| formula | space group | functional | remark | Ti₂SiGe–Hf₂SiGe mixing energy (Pmmm endmembers as reference) [meV/atom] |
|---|---|---|---|---|
| HfTi3Si2Ge2 | Fmmm | GGA-PBEsol | doubtful: the cell and its end members may not have kept one structure | 17.77 |